Calculated properties

Crystal; Space group; Case; Method; Remark; Result
amorphous In-Zn oxide (In:Zn = 1:5); -; "O atom (bonded to 2 In and 2 Zn; 3.54 Å from the defect) at interstitial H (charge -1; as H on metal; nearest metals Zn at 1.6 Å, Zn at 1.8 Å, Zn at 2.2 Å, Zn at 3.3 Å and Zn at 3.3 Å)"; r2SCAN meta-GGA; "such values missed their lab check; a learned potential made the glass; usually not the lowest form at this charge; includes a lasting rearrangement of the glass"; "¹⁷O quadrupolar coupling constant C_Q -2.58 MHz; quadrupolar asymmetry 0.53"
beta-carborundum; -; Fe on the Si site, 3C polytype, charge +2, spin 1, about Td symmetry, nucleus: Si with 4 C at 1.88 to 1.89 Å, 4.37 Å from the atom with the most spin, mean of 6 alike; PBEsol on HSE06 geometries; may be spin-contaminated; spin density integrated over the atom's Voronoi cell 0.000 electrons
Cl-covered Ge(001)-2×1; -; "reaction Si2H6(g) + Cl* → SiH3* + SiH3Cl(g) (exchange with a surface group; the two bonds swap partners) at a surface Sn atom next to Ge, 2.56 nm² cell"; HSE06-D3(BJ)//r²SCAN+rVV10; not checked against measurements; "forward reaction barrier from the adsorbed state 1.98 eV; ETS relative to separated reactants 1.56 eV; reverse barrier from the adsorbed products 2.45 eV; overall reaction barrier, maximum energy rise from any state to a subsequent state, including product desorption 1.98 eV"
hydroxylated hexagonal La2O3(0001) surface at a coverage of 10.0 OH nm⁻²; -; "N atom (in C8H20N2OTa; bonded to 2 C and Ta) of the adsorbed product of the step O-Ta(NtBu)(NEt2)2* + H2O → O-Ta(NtBu)(NEt2)(OH)* + HNEt2 (earlier: Ta(NtBu)(NEt2)3 binds at O-H and loses NEt2 as HNEt2), coverage 0.83 per nm²"; r²SCAN+rVV10; "one of several forms of this termination; the surface is metastable, as it has a lower form; the product may have lower forms"; "min. N-C bond distance 1.45 angstrom; longest N–C bond 1.46 angstrom; length of the N–Ta bond 2.03 angstrom; height along the surface normal, measured from the adsorbate-free slab's topmost heavy atom 2.6 angstrom"
β-Si3N4(0001) with 6.0 NH2 and 6.0 NH per nm²; -; "N atom (in C4H13N2Si; bonded to H, C and Si; donating an H bond to N) of the adsorbed product of the step N-SiH2(NHtBu)* + NH2 → N-SiH(NH2)(NHtBu)* + H (earlier: SiH2(NHtBu)2 binds at N-H and loses NHtBu as tBuNH2), coverage 0.67 per nm²"; PBEsol ΔSCF on r²SCAN+rVV10 geometries; "not checked against measurements; the product may have lower forms"; core-level N 1s binding-energy shift (relative to N bonded to H, C and Si in gaseous SiH2(NHtBu)2) -1.62 eV
substitutional W on the Co sublattice at the Σ5 (310)/[001] STGB in fluorite CoSi2; -; one solute atom per 0.89 nm²; r2SCAN meta-GGA; "not checked against measurements; a lower, rearranged form isn't counted; the solute relaxes over 1 Å off that site"; segregation energy from its most stable form, off the lattice sites beside an empty Co site, in bulk CoSi2 (negative if bound) (most stable site) -2.17 eV
HfS2 (P-3m1) with 1.04% Cl substitution for S (3.1×10²⁰ cm⁻³); -; bulk layered crystal, periodic array of neutral dopants, at the undoped r2SCAN+rVV10 lattice, no spin-orbit coupling; TASK on r²SCAN+rVV10 geometries; not checked against measurements; Fermi energy measured from the bottom of the conduction band in the dopant-free host with as many added electrons and a uniform neutralizing background 0.074 eV
PtAl2; Fm-3m; fluorite-type structure, under a constant hydrostatic pressure of 8 GPa, in tension along [100], other stresses relaxed, stress and strain counted from the hydrostatic state; r2SCAN meta-GGA; past the first instability in r2SCAN; "H(ε = 25%) − H(ε = 0) in tension 241.1 meV/atom; H(ε = 27.5%) − H(ε = 0) in tension 292.2 meV/atom; H(ε = 30%) − H(ε = 0) in tension 348.5 meV/atom; H(ε = 32.5%) − H(ε = 0) in tension 410.4 meV/atom; H(ε = 35%) − H(ε = 0) in tension 477.9 meV/atom; H(ε = 37.5%) − H(ε = 0) in tension 550.1 meV/atom"
gaseous LuH; -; name: lutetium monohydride; binary-encounter-Bethe (BEB) theory on G0W0 levels//ωB97X-D3(BJ); not checked against measurements; "electron-impact TICS at 50 eV 6.43 Å²; electron-impact TICS at 70 eV 6.37 Å²; electron-impact TICS at 100 eV 6.01 Å²; electron-impact TICS at 200 eV 4.84 Å²; electron-impact TICS at 500 eV 3.21 Å²; electron-impact TICS at 1000 eV 2.20 Å²"
hydroxylated α-Al2O3(0001), with 5.1 terminal OH and 5.1 bridging OH per nm²; -; "C atom (in C9H24HfN3; bonded to 3 H and N; one of 3 alike) of the adsorbed product of the step O-H* + Hf(NEtMe)4 → O-Hf(NEtMe)3* + HNEtMe, coverage 0.73 per nm²"; HSE06 ΔSCF on r²SCAN+rVV10 geometries; "not checked against measurements; the product may have lower forms"; C 1s core-level shift (CLS) vs. C bonded to 3 H and N in gas-phase TEMAH, averaged over 4 such atoms -0.43 eV
reaction SiH3N(CH3)2* → N(CH3)2* + SiH3* on Si-terminated PtSi(011) (axes b < a < c) precovered with 3.8 N(CH3)2 per nm²; -; 1.58 nm² cell; r²SCAN+rVV10//rev-vdW-DF2; "the same calculation in rev-vdW-DF2 missed its lab check on clean surfaces' barriers; it binds differently on the clean surface"; ETS(covered) − ETS(clean), both relative to the gas phase 0.88 eV
bare Mo(110); -; band of the C-H stretch of CH bonded to two C and two Mo (4 modes per cell) at the reacting site after the step RuCp2 → Ru(C5H5)* + C5H5*, 1.1 nm² cell; r²SCAN+rVV10; the product may have lower forms; "average length of the stretching bonds 1.087 angstrom; bond-projected interatomic force constant in Cartesian coordinates 31.8 eV/Å²"
reaction NiCp(NO)* → Ni(NO)* + (Cp)* on Ni-terminated δ-Ni2Si(100) (axes b < a < c) precovered with 13.4 Si per nm²; -; 1.05 nm² cell; rev-vdW-DF2; "this method missed its lab check on clean surfaces' barriers; the barrier may be too high, as the path starts above the reactants' lowest state; the surface itself rearranges; DFT didn't follow the whole path"; energy of the activated complex relative to the reactant in the gas phase -1.23 eV
gaseous MgCp(OtBu); -; name: (tert-butoxo)(cyclopentadienyl)magnesium; binary-encounter-Bethe (BEB) theory on Hartree-Fock orbitals with an ωB97M-V threshold; not checked against measurements; "electron-impact TICS at 10 eV 0.674 Å²; electron-impact TICS at 12 eV 1.95 Å²; electron-impact TICS at 15 eV 4.20 Å²; electron-impact TICS at 20 eV 9.64 Å²; electron-impact TICS at 30 eV 17.7 Å²; electron-impact TICS at 50 eV 24.5 Å²"
InAlP2:Ge (space group P-4m2) with Ge substituting 6.25% of P, [Ge_P] = 1.4×10²¹ cm⁻³; -; ordered alloy, periodic array of neutral dopants, at the undoped r2SCAN lattice, no spin-orbit coupling; HSE06 on r²SCAN geometries; "not checked against measurements; its carriers are neither clearly free nor bound"; "doping-induced conduction band edge shift (aligned at the host cores) 0.037 eV; retained spectral weight at the conduction band minimum (CBM) 99 %; Ge share of the CB edge 1.3 %"
gaseous TiCl4(NH3); -; name: amminetetrachlorotitanium; CCSD(T)//ωB97X-D3(BJ); "not checked against measurements; a large triples correction"; "E(neutral) − E(anion) with both at the neutral equilibrium geometry 2.03 eV; adiabatic electron affinity (AEA) 2.52 eV; vertical photodetachment energy of the anion 2.94 eV"